Simulation summary

Compound	Symmetry	Functional	Result
Pt9RhHf2	P4/mmm	r2SCAN	net spin moment 0.00 Bohr magnetons per atom
TiY2Li3S6	C2/m	r2SCAN shifted to the HSE06 gap	refractive index n (λ → ∞) 2.32; optical permittivity ε_opt 5.40; 589 nm refractive index 2.46; optical birefringence (λ → ∞) 0.145; birefringence (λ = 589 nm) 0.225; threshold energy for direct absorption of 1 per micrometer 2.21 eV
PdIrMg4Ge2	P-6m2	r2SCAN	imaginary part of the dielectric constant due to interband transitions at 0.5 eV 21; imaginary part of the dielectric constant due to interband transitions at 0.75 eV 20; imaginary part of the dielectric constant due to interband transitions at 1 eV 17; imaginary part of the dielectric constant due to interband transitions at 1.25 eV 14; imaginary part of the dielectric constant due to interband transitions at 1.5 eV 13; imaginary part of the dielectric constant due to interband transitions at 2 eV 20
TiGeSe3	Pnma	r2SCAN+rVV10	V/N 23.7 Å^3/atom
Tc2RbCsO8	R-3m	r2SCAN	V/N 19.8 Å^3/atom
Be2CeKH8	R-3m	r2SCAN	NN Be–H separation 1.41 Å; NN Ce–H separation 2.32 Å; NN K–H separation 2.84 Å
Ga2PdMgCa	Imm2	r2SCAN	DOS at EF 0.54 per eV per atom
AuCu3-type Sn3Yb	-	r2SCAN	plasma energy ħω_p 4.80 eV; root-mean-square Fermi velocity 8.33 ×10⁵ m/s; ρ0 × λ 19.1 ×10⁻¹⁶ Ω m²
Pu2Rb2O5	P4/mmm	r2SCAN	formation energy -2.72 eV atom⁻¹
Ru3NbTa2	Pmma	r2SCAN	average interband ε₂ between 800 and 2500 nm 41
AlNb2Ta8	P-1	r2SCAN	Ta 5d PDOS per atom integrated over occupied states 4.0; barycentre of the filled part of the Ta 5d band referenced to the Fermi energy -1.80 eV; Nb 4d PDOS per atom integrated over occupied states 4.3; barycentre of the filled part of the Nb 4d band referenced to the Fermi energy -1.73 eV; Al 3p PDOS per atom integrated over occupied states 2.4; barycentre of the filled part of the Al 3p band referenced to the Fermi energy -3.11 eV
CoPdPt4	P4/mmm	r2SCAN	G-modulus 83.4 GPa; elastic modulus 224 GPa; Poisson's ratio 0.35; ρ_calc 17.9 g cm⁻³; bulk modulus 242 GPa; universal anisotropy 0.78